Calculated properties

lithium triniobate (LiNb3O8) (space group No. 14), (001) surface / DFT-r2SCAN / ionization energy: 8.82 eV
AsB4P3 (space group No. 121), temperature: 300 / Boltzmann equation in PET-MAD, on a structure that the potential relaxed and DFT didn't / relative coherence contribution to the lattice thermal conductivity at room temperature (BTE, machine-learned potential): 0.05 % / fractional four-phonon scattering rate Γ4/Γ_tot of heat-carrying phonons at room temperature from the Boltzmann transport equation (BTE) using an ML interatomic potential: 2.9 % / MLIP-BTE mean free path Λ50 at 50% thermal conductivity accumulation at room temperature: 808.1 nm / κph(300 K) along a from Boltzmann transport with a machine-learned force field: 283.09 W/m·K / bb component of the lattice thermal conductivity tensor at room temperature (BTE with MLIP force constants): 283.09 W/m·K / c-axis phonon thermal conductivity κph at room temperature (Boltzmann transport equation, MLFF): 264.78 W/m·K
MgCo2O4 (space group P4122) / r2SCAN, at 300 K with vibrations / r2SCAN volume at room temperature including vibrational effects: 9.75 Å^3/atom
GeLa2MgO6 (space group No. 148) / DFT-HSE06 / enthalpy of formation: -2.95 eV per atom
NaPrSe3Sn (space group No. 44) / DFT-HSE06 (remark: 4f levels left out) / theoretical band gap: 1.67 eV
HfNORb (space group No. 61) / DFT-r2SCAN / cell volume per atom: 20.2 Å^3/atom
Ag3PSe4 (space group No. 121) / DFT-HSE06 / theoretical band gap: 1.28 eV
COsTc2 (space group No. 187) / time-dependent r2SCAN / main EELS peak energy (TDDFT): 29.8 eV
In3GaS4 (space group Pm) / DD-r2SCANH with spin-orbit coupling / DD-r2SCANH minimum direct gap minus fundamental gap: 0.43 eV
CeHf2O6 (space group No. 162) / DFT-r2SCAN / mass per unit volume: 8.05 g/cm³ / decomposition energy ΔEd (compound minus competing phases): 137 meV atom⁻¹ / atomization energy per atom: 7.39 eV per atom
K2Se5 (space group C2/m) / DFT-r2SCAN / shear modulus of elasticity: 11 GPa / tensile modulus: 30 GPa
GeS4Sn3 (space group No. 146) / r2SCANh (remark: without LO-TO splitting) / highest optical phonon frequency at Γ: 292 cm⁻¹
Al4GaMg (space group No. 63) / r2SCAN, for the best-conducting or the mean polarisation / energy of the first plasmon for the polarisation of highest conductivity or averaged over polarisations: 14.77 eV
Mg2NiGa (space group P63/mmc) / DFT-r2SCAN / cell volume per atom: 16.4 Å^3/atom
TlCuO (space group P212121) / r2SCAN+U / compression modulus: 16 GPa
ZrPt3 (space group R-3m), (0001) surface / r2SCAN+rVV10 / γ_surf: 2.19 J/m²